DFT results

Task: estimate the HSE06 hybrid DFT result for Hf4Fe in I4/m (at 6 GPa).
Answer: net magnetic moment μ 0.01 μB/atom

Task: estimate the DFT (PBEsol) result for B3 MgSe (-1.2% biaxial strain in the (111) plane).
Answer: calculated smallest valence-to-conduction band gap at the same k-point 2.521 eV
Experiment gives unstrained MgSe (zinc blende, F-43m) a band gap of 4.05 eV (300 K).